DFT results

With DFT (r2SCAN), we obtain for orthorhombic Sc-Co-Zn compound ScCo2Zn in Cmcm (remark: doubtful: it relaxed to a cell whose proportions differ from the given one's by over 8%) a calculated E_g of 0.00 eV.

Calculations on a Se_As center (next to 1 Ca, 3 Y and 2 Zr) in monoclinic calcium yttrium zirconium arsenide CaY2ZrAs4 in P2/m (1 out of 16) with r²SCAN+D3(BJ)-ATM yield a density of states N(E) averaged over approximately E_F ± 0.4 eV of 0.146 states/eV per atom.

Calculations on tetragonal Fe-Pt-Pd-Ni compound FePtPd3Ni3 in P-4m2 with DFT (PBEsol) yield a density of states N(E) averaged over approximately E_F ± 0.4 eV of 1.227 states/eV per atom, a spin polarisation near the Fermi level of -45.85 % and a maximum local spin moment of 3.146 Bohr magnetons.

Calculations on a V_Sr^{0} center in rhombohedral Sr-Ir-Cu-Zn compound SrIrCuZn in R3m (supercell size: 32 atoms, reference: pure elements) with DFT (r2SCAN) yield a formation enthalpy of 3.22 eV.

Calculations on the (100) face of tetragonal Mg-Hf-Zn compound MgHfZn in P4/nmm (film thickness 4.8 Å) with r²SCAN+SOC (remark: doubtful: it includes the strain energy of another functional's geometry) yield a surface formation energy of 1.48 J/m^2.

With r²SCAN+SOC, we obtain for Zn substituting for Ir in NbIr3 in Pm-3m (1 in 24) a density of states N(E) averaged over approximately E_F ± 0.4 eV of 0.409 states/eV per atom.

Calculations on rhombohedral Fe-Co-Ni compound Fe2Co2Ni in R3m with hybrid DFT (HSE06) yield a density of states N(E) averaged over approximately E_F ± 0.2 eV of 0.481 states/eV per atom, a spin polarisation near the Fermi level of -58.26 % and a maximum local spin moment of 3.176 Bohr magnetons.

With hybrid DFT (HSE06), we obtain for a Cd_Au center in antiperovskite AuRb3O in Pm-3m (1 out of 7) (remark: doubtful: it includes the strain energy of another functional's geometry) a substitutional energy of 1.37 eV.

With DFT (r2SCAN), we obtain for a H_i^{0} center in cubic lanthanum aluminum oxide La3AlO in Pm-3m (calculated in a cell of 40 atoms) a largest displacement of a host atom of 0.108 Å.

Calculations on a Mo_Al center in calcium titanate-type Al2MgO4 (1 out of 12) with hybrid DFT (HSE06) yield a lattice parameter a of 2.800 Å, a unit cell dimension b of 9.239 Å, a length of lattice vector c of 9.433 Å, an average of the 6 shortest interatomic distances from the doping site of 2.067 Å and a per-atom volume change ΔV/V_0 of 2.693 %.

Calculations on MgZnAl4O8 in Amm2 with rigid-ion Morse (force field) yield a polycrystalline transverse sound velocity of 4.902 km s⁻¹ and a Debye characteristic temperature from elastic data of 799.7 K.

Measurements on Nb3Ge (Pm-3n) find a = 5.166 Å (β-W) and a density of 8.47 g/cm³ (β-W type, X-ray density). Calculations on A15 Nb3Ge in Pm-3n with DFT (r2SCAN) yield a lattice parameter a of 5.145 Å, a density ρ of 8.569 g/cc, a ⟨d_NN⟩ of 2.648 Å and a mean bond length at the Ge site for 12-fold coordination of 2.876 Å.

With GAM, we obtain for the (010) surface of Mg4CuIn in C2/c (12.4 Å film) (remark: doubtful: it includes the strain energy of another functional's geometry) a surface formation energy of 0.73 J/m^2.

Calculations on the (10-10) surface of Pd7Cu4Ga in P-3m1 (11.0 Å film) with GAM yield a vacuum work function of 4.55 eV.

Calculations on the (001) face of monoclinic yttrium bismuth oxide YBiO4 in P2/c (film thickness 10.9 Å) with DFT (r2SCAN) yield a ⟨d_NN⟩ of 2.070 Å, an extent of the slab's atomic coordinates along the surface normal of 10.30 Å and a shortest interatomic distance of 2.001 Å.

With DFT (r2SCAN), we obtain for a V_Cu^{0} center in orthorhombic sodium copper arsenide Na2CuAs in Cmcm (supercell size: 32 atoms, reference: pure elements) a formation enthalpy of 1.04 eV.

With DFT-LDA, we obtain for a Pt_Ni center in tetragonal ZrNiGeAs in P4/nmm (1 out of 8) (remark: doubtful) a total spin moment per cell of 1.397 Bohr magnetons.

Calculations on triclinic MoOBr4 in P1 with TM yield a calculated E_g of 0.67 eV.

Calculations on the (100) surface of BaCu2Si in Pmmn (4.2 Å film) with DFT (r2SCAN) yield a surface formation energy of 0.93 J/m^2.

Calculations on a V_Cu^{0} center (next to 2 Cu, 4 In and 6 Ni) in monoclinic Ni-Cu-In compound Ni5Cu3In4 in P2/m (calculated in a cell of 24 atoms) with hybrid DFT (HSE06) yield a density of states N(E) averaged over approximately E_F ± 0.4 eV of 0.378 states/eV per atom.

Calculations on the (010) face of orthorhombic niobium nickel germanide NbNiGe in Pnma (film thickness 5.6 Å) with r²SCAN+rVV10 yield a vacuum work function of 4.72 eV.

Calculations on the (11-20) face of hexagonal barium palladium copper phosphide Ba2PdCuP2 in P-6m2 (film thickness 6.2 Å) with DFT (PBEsol) yield a density of states N(E) averaged over approximately E_F ± 0.2 eV of 0.689 states/eV per atom.

With SevenNet-l3i5 (machine-learned potential), we obtain for a Nb_Pd^{0} center (site 4 of 4) in tetragonal Nb-Mn-Pd compound Nb2MnPd9 in P4/mmm (supercell size: 24 atoms, reference: pure elements) a formation enthalpy of 0.64 eV.

Calculations on an Au_Ni center in Ni3Sn-type InNi3 (1 out of 18) with MS1 (remark: doubtful) yield a spin polarisation near the Fermi level of -36.49 % and a total spin moment per cell of 7.483 Bohr magnetons.

Calculations on the (100) face of monoclinic ordered InP0.5Sb0.5 in C2 (film thickness 4.4 Å) with DFT (r2SCAN) yield an ionization potential of 5.29 eV.

With hybrid DFT (HSE06), we obtain for the (100) face of tetragonal yttrium zirconium germanide YZrGe in P4/nmm (film thickness 12.4 Å) a calculated E_g of 0.00 eV.

With DFT (PBEsol), we obtain for a neutral B interstitial in SrRu2P2 in I4/mmm (25-atom cell) a density of states N(E) averaged over approximately E_F ± 0.4 eV of 0.351 states/eV per atom.

Calculations on an Y_V center (site 1 of 3) in monoclinic barium vanadium oxide Ba2V3O9 in P21 (1 out of 6) with r²SCAN+D3(BJ)-ATM yield a total spin moment per cell of 0.000 Bohr magnetons and a maximum local spin moment of 0.000 Bohr magnetons.

Calculations on orthorhombic AlIn4P2Sb3 in Imm2 with HISS+SOC yield a calculated E_g of 0.80 eV.

With DFT (PBEsol), we obtain for a Pd_Pt center (next to 4 Mn, 6 Ni and 2 Pt) in orthorhombic Mn-Fe-Pt-Ni compound MnFePt2Ni4 in Pmm2 (1 out of 8) a density of states N(E) averaged over approximately E_F ± 0.4 eV of 0.793 states/eV per atom, a spin polarisation near the Fermi level of -16.25 %, a total spin moment per cell of 38.71 Bohr magnetons and a maximum local spin moment of 3.482 Bohr magnetons.

With DFT (PBEsol), we obtain for tetragonal Ta-Rh-Pd compound Ta5Rh4Pd in P4/mmm an E_f of -0.45 eV/atom.

Calculations on Sc5Si2Te2 in Cmce with DFT (r2SCAN) yield a calculated E_g of 0.00 eV.